RuNi₃Zn₂Ca₄ (Cm, monoclinic); r²SCAN; average distance from Ni to its 10 nearest neighbors 2.816 Å; average distance from Ru to its 10 nearest neighbors 2.823 Å
Ca4Ni3PtGa2 (Cm); r²SCAN; average distance from Ni to its 10 nearest neighbors 2.836 Å; average distance from Pt to its 10 nearest neighbors 2.863 Å
Ni₂CuAl₃ (Imma, orthorhombic); GGA-PBEsol; average distance from Ni to its 10 nearest neighbors 2.456 Å